Computed values

Ba4CaTe5 in R-3m, at 300 K / r2SCAN+rVV10 / cubic anharmonic force as a percentage of the harmonic force at classical thermal displacements: 21 / percent 4-phonon contribution to τ⁻¹ of heat-carrying phonons: 12 / percentage of lattice thermal conductivity from wave-like tunnelling: 5
trigonal AgCoRhF6 in P312, at T = 600 K / r2SCAN+U / cubic anharmonic force as a percentage of the harmonic force at classical thermal displacements: 29 / percent 4-phonon contribution to τ⁻¹ of heat-carrying phonons: 25 / percentage of lattice thermal conductivity from wave-like tunnelling: 34
monoclinic K2Mn3Cl8 in C2/m, at T = 300 K / r2SCAN+U+rVV10 / cubic anharmonic force as a percentage of the harmonic force at classical thermal displacements: 26 / percent 4-phonon contribution to τ⁻¹ of heat-carrying phonons: 9 / percentage of lattice thermal conductivity from wave-like tunnelling: 23
alpha-Zr5Si4, at T = 600 K / r2SCAN / cubic anharmonic force as a percentage of the harmonic force at classical thermal displacements: 18 / percent 4-phonon contribution to τ⁻¹ of heat-carrying phonons: 6 / percentage of lattice thermal conductivity from wave-like tunnelling: 7